DFT results

CoRh2O4 (Fd-3m)
functional: LDA
magnetization M: 0.43 Bohr magnetons per atom

NbTi3Si4 (Pmmm)
functional: PET-OMAD-S (machine-learned potential)
bulk modulus B: 139 GPa

TmVO4 (I41/amd), +2% uniaxial strain along [110], other dimensions held
functional: PBE
magnetization M: 0.33 Bohr magnetons per atom

ordered W0.5Mo0.5S2 (P-6m2), +1% (0001) biaxial strain
functional: GFN1-xTB (tight binding)
remark: doubtful: it relaxed to a cell whose proportions differ from the given one's by over 8%
volume per atom: 17.6 Å³ per atom

ordered Hf0.5Ti0.5O2 (I-4m2)
functional: MACE-MPA-0 (machine-learned potential)
remark: without LO-TO splitting
highest phonon wavenumber at q = 0 (without LO–TO splitting): 608 cm⁻¹

Zr2TiSiO8 (Cmmm)
functional: r2SCAN
E_f: -3.26 eV atom⁻¹

Mo3ReS8 (P-6m2), under 3 GPa pressure
functional: PBE+D3(BJ)
volume per atom: 16.4 Å³ per atom

Cs2SnGeI6 (P4/mmm)
functional: PBEsol
E_f: -1.05 eV atom⁻¹